At the r²SCAN level, amorphous InGaZnO4 (quenching rate = 270 K/ps) with one O atom replaced by N (charge -1, as a nitride ion, with N bonded to Zn at 1.86 Å, Zn at 1.93 Å, Zn at 1.93 Å, In at 2.04 Å) (remark: a learned potential made the glass) shows a highest harmonic wavenumber of the defect with the host atoms frozen of 753 cm^-1 and a net Bader charge of that nitrogen atom of -1.52 e.